* Nb2CSTe in Cm: r²SCAN+D3(BJ) cell parameter a 5.771 Å, lattice parameter b 3.336 Å, c-axis length 9.121 Å, volumetric mass density 6.761 g/cm3, nearest-neighbor distance averaged over all atoms 2.406 Å, mean bond length at the S site for 3-fold coordination 2.494 Å
* Ti6BSi2 in P-62m, No. 189: hybrid DFT (HSE06) density of states within about 0.2 eV of the Fermi energy 0.412 states/eV per atom
* TlK2Cl3 in Immm, No. 71, +1.5% biaxial strain in the (100) plane: DFT (PBEsol) (remark: without LO-TO splitting) highest Γ-point phonon frequency 141 cm⁻¹
* NiCuYGe2 in I-4m2, No. 119: PET-OMat-S (machine-learned potential) shear modulus (VRH average) 49.73 GPa, aggregate Young's modulus Y (VRH) 129.6 GPa, elastic constant C11 168.7 GPa, elastic constant C12 63.01 GPa, elastic constant C13 90.04 GPa, elastic constant C33 166.7 GPa